First-principles data

1. triclinic BiNbO$_{4}$ [P$\bar{1}$], neutral V$_\text{Nb}$ defect, site 2i at 0.28 0.66 0.68, Nb-rich: r2SCAN formation energy 13.35 eV
2. UFe2B6 [Immm], neutral U vacancy, U-rich: r2SCAN formation energy 3.43 eV
3. NaAs [P212121], neutral As vacancy, site 4a at 0.15 0.17 0.13, As-rich: r2SCAN formation energy 1.35 eV
4. cubic Ba$_{2}$InTaO$_{6}$ [Fm$\bar{3}$m], neutral V$_\text{Ba}$ defect, Ba-rich: r2SCAN formation energy 9.77 eV